Sc2Mg3Ni2 in Cmmm, (010) surface plane, spin polarisation off by r2SCAN meta-GGA => E_surf 0.87 J/m^2
Zn3ScGaO6 in R3m, (10-11) surface by r2SCAN meta-GGA => E_surf 1.18 J/m^2
brownmillerite-type Sr2In2O5, (011) surface plane by r2SCAN meta-GGA => E_surf 1.19 J/m^2
GdGaO3 in Pnma, (100) surface plane by r2SCAN meta-GGA => E_surf 1.38 J/m^2